Task: estimate the transition-state theory on rev-vdW-DF2//r2SCAN+rVV10 result for the reaction [C5H7O2]* + MoCl5 → Cl* + [C5H7O2]MoCl4* at a full inhibitor layer of acetylacetone (enol) (bound by Hacac + OH* → C5H7O2* + H2O; 3.6 per nm²), less one molecule per cell, on amorphous Al₂O₃ with 7.2 OH/nm² (1.11 nm² supercell, gas pressure 10 Pa) (remark: not checked against measurements; an unconfirmed saddle; one patch of a glass that a learned potential made; the product can fall back, so it assumes a further step that takes 1 s; the slab has a lower form; with estimated vibrations).
Answer: log10(net TOF / s⁻¹) at 250 °C, without competing reactions -14.4, log10(net TOF / s⁻¹) at 400 °C, without competing reactions -14.3 and log10(net TOF / s⁻¹) at 550 °C, without competing reactions -14.2

Task: estimate the transition-state theory on HSE06-D3(BJ)//r2SCAN+rVV10 result for the reaction O-H* + GaCl3 → O-GaCl2* + HCl at a full inhibitor layer of (dimethylamino)trimethylsilane (bound by SiMe3(NMe2) + H* → SiC3H9* + C2H7N; 2.8 per nm²), less one molecule per cell, on amorphous SiO₂ with 4.1 OH/nm² (1.45 nm² supercell, gas pressure 10 Pa) (remark: not checked against measurements; one patch of a glass that a learned potential made; the slab has a lower form; with estimated vibrations).
Answer: Arrhenius activation energy Ea with the adsorbed state as initial state, T = 250 °C 0.93 eV, log k (base 10, k in s⁻¹) for the surface reaction from the adsorbed state at 250 °C 4.2, log10(k_rev/s⁻¹) at 250 °C 8.9, Arrhenius desorption energy E_des of the gaseous product, T = 250 °C 0.39 eV, 250 °C desorption rate constant of the gaseous product, as log10(k/s⁻¹) 11.8 and log10 of the probability of reaction per gas-surface collision at 250 °C -2.8

Q: What does rev-vdW-DF2//r2SCAN+rVV10 give for the reaction MoCl5 → MoCl4* + Cl* at a full inhibitor layer of (dimethylamino)dimethyl(3,3,3-trifluoropropyl)silane (bound by SiMe2(C2H4CF3)(NMe2) → SiC7H15NF3* + ½ H2; 2.0 per nm²) on clean Mo(110) (slab cell with a surface area of 1.54 nm²) (remark: not checked against measurements; other bonds change too)?
A: The E(adsorbed products) − E(separated reactants) is -5.14 eV.

Q: What does transition-state theory on r2SCAN+rVV10 give for H2 adsorbed on AlN(0001), with NH2 on three in four of the top Al atoms and NH3 on the rest, carrying the product of N-H* + RuCp2 → N-Ru(C5H5)* + CpH (slab cell with a surface area of 1.00 nm²) (remark: not checked against measurements; the polar slab has an unscreened field; the reference surface relaxed to a lower form)?
A: The log10 of the prefactor of molecular desorption in s⁻¹ at 250 °C is 12.5, the lg(k_des/s⁻¹), molecular desorption, T = 150 °C is 12.8, the lg(k_des/s⁻¹), molecular desorption, T = 250 °C is 12.8, the lg(k_des/s⁻¹), molecular desorption, T = 350 °C is 12.7 and the lg(k_des/s⁻¹), molecular desorption, T = 450 °C is 12.7.

Task: estimate the transition-state theory on HSE06-D3(BJ)//r2SCAN+rVV10 result for the reaction Ru(dmbd)(CO)2* + H2 → RuH(CO)2(dmbd·H)* on hydroxylated monoclinic ZrO2(-111), with 4.5 bridging OH per nm², carrying the product of Ru(dmbd)(CO)3 → Ru(dmbd)(CO)2* + CO (1.33 nm² supercell, gas pressure 10 Pa) (remark: not checked against measurements; an unconfirmed saddle; the product can fall back, so it assumes a further step that takes 1 s; with estimated vibrations).
Answer: log10(net TOF / s⁻¹) at 150 °C, without competing reactions -14.3, log10(net TOF / s⁻¹) at 250 °C, without competing reactions -13.5, log10(net TOF / s⁻¹) at 350 °C, without competing reactions -13.0 and log10(net TOF / s⁻¹) at 450 °C, without competing reactions -12.6

Task: estimate the rev-vdW-DF2//r2SCAN+rVV10 result for the reaction O-H* + Ru(cymene)(chd) → O-Ru(cymene)(chd·H)* (Ru(cymene)(chd) = (1,3-cyclohexadiene)(p-cymene)ruthenium) on native oxide of Co metal (wurtzite CoO(0001) model, 5.7 bridging OH groups per nm²) (slab cell with a surface area of 1.40 nm²) (remark: not checked against measurements; this method nearly closes the oxide's gap).
Answer: E(adsorbed products) − E(separated reactants) -0.62 eV

Q: What does RPBE//r2SCAN+rVV10 give for the reaction RuCp2 → C10H9Ru* + H* (by C-H scission; RuCp2 = bis(cyclopentadienyl)ruthenium) on pristine NiSi(010) in the Pnma setting, where b is the smallest lattice parameter (slab cell with a surface area of 1.13 nm²) (remark: not checked against measurements; the slab has a lower form)?
A: The E(adsorbed products) − E(separated reactants) is 0.76 eV.

Task: estimate the r2SCAN+rVV10 result for the reaction MoCl5 → MoCl3* + Cl* + Cl* (in which further bonds part too) on hydroxylated wurtzite ZnO(0001), with 5.6 bridging OH per nm² (1.08 nm² cell) (remark: not checked against measurements; other bonds change too; the polar slab has an unscreened field).
Answer: reaction energy to the adsorbed products relative to the separated reactants (annealed surface) -5.96 eV

Task: estimate the transition-state theory on optB88-vdW//r2SCAN+rVV10 result for the reaction HfCl4 → HfCl4 (which only trades Cl with the surface, and is left with no bond to it) on β-phase Si₃N₄ (0001) facet with areal densities [Cl] = 6.0 nm⁻² and [NH] = 6.0 nm⁻² (1.50 nm² supercell, gas pressure 10 Pa) (remark: r2SCAN+rVV10 missed its lab check on sticking probabilities).
Answer: Arrhenius activation energy Ea with the adsorbed state as initial state, T = 250 °C 1.57 eV, log k (base 10, k in s⁻¹) for the surface reaction from the adsorbed state at 250 °C -3.3 and lg(rf / s⁻¹) per site, reverse reaction excluded, T = 250 °C -12.1

Task: estimate the RPBE//r2SCAN+rVV10 result for methoxo(methyl)bis(methylcyclopentadienyl)hafnium adsorbed on TiN(111) ending in a complete oxygen layer at the would-be nitrogen sites, with every third O atom bonded to H (slab cell with a surface area of 1.62 nm²) (remark: not checked against measurements).
Answer: molecular adsorption energy, E(surface + molecule) − E(surface) − E(molecule) 0.30 eV

Task: estimate the r2SCAN+rVV10 result for Si3H8 adsorbed on H-terminated Si₀.₅Ge₀.₅(100)-(2×1) (one H per dimer atom) (slab cell with a surface area of 1.22 nm²) (remark: one random arrangement of the alloy).
Answer: d_min(Si_molecule–H_surface) 2.74 Å

Q: What does transition-state theory on r2SCAN+rVV10 give for the reaction [CH3O3S]* + Ru(tmm)(CO)3 → [CH3O3S]Ru(tmm)(CO)2* + CO (Ru(tmm)(CO)3 = tricarbonyl(trimethylenemethane)ruthenium) at a full inhibitor layer of methanesulfonic acid (bound by MeSO3H → CH3SO3* + ½ H2; 5.4 per nm²) on bare Cu(111) (1.48 nm² cell, gas at 10 Pa) (remark: not checked against measurements; an unconfirmed saddle; the reference layer relaxed to a lower form; with estimated vibrations)?
A: The log10(net TOF / s⁻¹) at 150 °C, without competing reactions is -18.8, the log10(net TOF / s⁻¹) at 250 °C, without competing reactions is -15.5 and the log10(net TOF / s⁻¹) at 350 °C, without competing reactions is -13.1.